First-principles data

Compound & Space group & Theory & V/N [Å³/atom] \\
\hline
tetragonal Sr₂MnReSi₂ & P4̄m2 & PET-OMat-S (machine-learned potential) & 24 \\